## Mg2SnSe2Te (P3m1), at 1.5 GPa
MACE-MPA-0 (machine-learned potential) results
volume: 24.3 A^3/atom

## W₃MoSe₈ (P6₃/mmc, hexagonal)
PBE+D3(BJ) results
volume: 19.8 A^3/atom

## NaLaPd10 (P6/mmm)
PBEsol results
volume: 17.6 A^3/atom

## TiSiO4 (I-4), -0.5% biaxial strain in the (110) plane
PBE results
volume: 20.9 A^3/atom

## Ga₂PAs (P4̄m2, tetragonal), (100) plane strained biaxially by -0.5%
MACE-MPA-0 (machine-learned potential) results
volume: 22.1 A^3/atom

## HfTi₃S₈ (I4̄2m, tetragonal)
PBE results
volume: 19.2 A^3/atom

## ZrSiC₂ (P6₃mc, hexagonal)
PET-OMAD-S (machine-learned potential) results
volume: 13.2 A^3/atom

## cubic CaVO3 (Pm-3m), at 12 GPa
PBE results
volume: 10.4 A^3/atom